First-principles data

amorphous SiO2 with 4.1 OH per nm², band of the symmetric C-H stretch of CH2 bonded to C and N (the lower in wavenumber of 2 such; one mode per cell) at the reacting site before the step (O)2Hf(NEtMe)2* + H2O → (O)2Hf(NEtMe)(OH)* + HNEtMe (earlier: Hf(NEtMe)4 binds at O-H and loses NEtMe as HNEtMe, then the grafted group loses NEtMe as HNEtMe to another O-H), 1.5 nm² cell; rev-vdW-DF2 (remark: one small patch, and a learned potential made the glass); mean length of the bonds involved in the stretch 1.112 angstrom